Relaxed structures from a DFT study of P on Si's site next to Ti on Si's site in SiC (P63mc); 4H polytype, on the Si site with 4 C at 1.88 to 1.89 Å

They can include metastable forms, forms that only their symmetry keeps from distorting, and reference structures, such as a clean host or a free molecule. Many lattices were held, and may come from another functional. Learned potentials proposed many of the starting structures, and made any amorphous part.

A supercell with the defect (80 C, 1 P, 78 Si and 1 Ti atoms, charge +1), relaxed in r2SCAN:
160
Lattice="-6.1558 10.6622 0 7.6948 -2.6655 -10.0772 -12.3116 -5.3311 0" pbc="T T T"
Si -4.619 -7.984 -10.068
Si -6.151 -5.315 -10.074
Si -3.092 -5.333 -10.076
Si -7.687 -2.674 -10.075
Si 1.523 -2.648 -10.074
Si 4.646 -2.638 -10.067
Si -9.21 -0.018 -10.067
Si -6.16 -0.013 -10.075
Si 0.001 0.001 -10.073
Si -4.637 2.638 -10.074
Si -7.697 2.662 -10.076
Si -1.541 2.655 -10.066
Si 1.561 2.665 -10.068
C 0.009 5.333 -8.256
C -6.154 -5.327 -8.186
C -3.081 -5.331 -8.187
C -7.693 -2.668 -8.187
C -4.615 -2.663 -8.188
C -1.539 -2.665 -8.188
C 1.537 -2.661 -8.188
C 4.619 -2.663 -8.188
C -9.227 -0.001 -8.188
C -6.156 -0.003 -8.187
C -3.077 0.002 -8.188
C 0.001 0.002 -8.187
C 3.077 -0.001 -8.19
C -10.77 2.667 -8.189
C -7.696 2.665 -8.189
C -4.62 2.663 -8.187
C -1.536 2.665 -8.187
C 1.541 2.664 -8.189
C -6.162 5.331 -8.189
C -3.083 5.333 -8.121
Si -4.617 -6.214 -7.554
Si -6.151 -3.551 -7.553
Si -3.08 -3.553 -7.557
Si -0.002 -3.554 -7.559
Si -7.689 -0.893 -7.553
Si -4.615 -0.889 -7.556
Si -1.539 -0.887 -7.559
Si 1.537 -0.887 -7.554
Si 4.618 -0.881 -7.555
Si -9.229 1.778 -7.555
Si -6.159 1.774 -7.556
Si -3.083 1.775 -7.555
Si 0.002 1.772 -7.553
Si 3.083 1.774 -7.556
Si -7.699 4.442 -7.556
Si -1.547 4.435 -7.564
Si 1.559 4.434 -7.564
Si 0.003 7.126 -7.564
Si -4.63 4.437 -7.55
Si -3.083 7.118 -7.55
C -7.695 -6.219 -5.664
C -9.236 -3.555 -5.665
C -6.153 -3.551 -5.655
C -3.079 -3.552 -5.659
C -10.777 -0.885 -5.675
C -7.696 -0.889 -5.662
C -4.616 -0.887 -5.658
C -1.539 -0.887 -5.664
C 1.538 -0.888 -5.66
C -12.311 1.771 -5.674
C -9.234 1.777 -5.664
C -6.157 1.778 -5.664
C -3.078 1.78 -5.662
C 0 1.775 -5.661
C -10.773 4.443 -5.66
C -7.695 4.443 -5.663
C -4.623 4.439 -5.655
C -1.526 4.445 -5.671
C -6.153 7.106 -5.665
C -3.079 7.117 -5.657
Si -1.534 -2.666 -5.055
Si -6.157 -5.331 -5.041
Si -7.697 -2.666 -5.042
Si -4.614 -2.662 -5.03
Si -12.308 0.001 -5.037
Si -9.232 0.001 -5.041
Si -6.157 0.004 -5.043
Si -3.076 0.003 -5.043
Si 0 -0.002 -5.038
Si 3.078 0 -5.039
Si -10.77 2.665 -5.04
Si -7.694 2.666 -5.04
Si -4.619 2.664 -5.036
Si -1.536 2.666 -5.041
Si 1.538 2.664 -5.042
Si -9.231 5.331 -5.042
Si -6.158 5.331 -5.038
Si -3.077 5.333 -5.048
Si -4.617 7.999 -5.038
Si -1.539 7.998 -5.04
C -9.234 -5.333 -3.151
C -10.775 -2.666 -3.154
C -7.702 -2.669 -3.157
C -12.309 0.001 -3.152
C -9.235 -0.001 -3.152
C -6.157 0.007 -3.158
C -13.849 2.663 -3.152
C -10.772 2.667 -3.151
C -7.694 2.666 -3.152
C -1.538 2.668 -3.153
C -12.317 5.327 -3.156
C -3.075 5.328 -3.156
C -7.683 7.994 -3.166
C -4.611 -2.661 -3.111
C -3.073 0.003 -3.15
C 0 -0.005 -3.142
C -4.617 2.663 -3.147
C -9.225 5.332 -3.15
C -6.156 5.332 -3.143
C -4.616 7.995 -3.144
Si -10.77 -4.444 -2.522
Si -7.696 -4.444 -2.522
Si -12.311 -1.775 -2.52
Si -9.239 -1.778 -2.52
Si -6.182 -1.762 -2.532
Si -3.04 -1.769 -2.541
Si -13.849 0.886 -2.521
Si -10.771 0.89 -2.519
Si -7.697 0.891 -2.521
Si -4.617 0.886 -2.523
Si -1.535 0.896 -2.52
Si -15.385 3.553 -2.522
Si -12.313 3.55 -2.519
Si -9.229 3.552 -2.521
Si -6.156 3.551 -2.521
Si -3.077 3.553 -2.521
Si -10.776 6.194 -2.53
Si -7.69 6.229 -2.536
Si -4.61 6.215 -2.521
Si -6.153 8.879 -2.533
C -6.267 -1.717 -0.665
C -10.779 6.099 -0.66
C -10.777 -4.454 -0.626
C -12.313 -1.771 -0.625
C -9.258 -1.78 -0.625
C -13.852 0.882 -0.626
C -10.77 0.894 -0.625
C -7.703 0.903 -0.625
C -4.61 0.873 -0.626
C -1.525 0.909 -0.623
C -12.324 3.536 -0.623
C -15.393 3.552 -0.626
C -9.218 3.557 -0.625
C -6.159 3.561 -0.625
C -3.078 3.551 -0.625
C -13.855 6.217 -0.626
C -4.608 6.215 -0.624
C -7.686 6.284 -0.606
C -9.049 8.916 -0.644
C -6.171 8.851 -0.601
Ti -10.781 7.996 -0.062
Si -7.728 -2.667 0
Si -12.308 0.004 0
Si -9.238 0.001 0
Si -10.772 2.669 0.001
Si -4.614 2.665 0
P -7.658 8.007 -0.004
